[RPBE//r²SCAN+rVV10] fluorinated alpha-Al2O3(0001), 15.3 F/nm², reaction Al(dmae)3* → Al vacancy + Al(dmae)3(g) (dmae = 2-dimethylaminoethoxide) at a top Al atom (originally bonded to 3 O and 3 F), 1.37 nm^2 surface supercell (remark: not checked against measurements; a state may be metastable; crowded by its periodic images): desorption energy of the etch product = -0.93 eV
[ωB97M-V//r²SCAN+rVV10] MnCl2(10-14), reaction Mn(OiPr)* + Cl* → Mn vacancy + MnCl(OiPr)(g) at a top Mn atom (originally bonded to 5 Cl), 1.58 nm² cell (remark: not checked against measurements): desorption energy of the etch product = 3.53 eV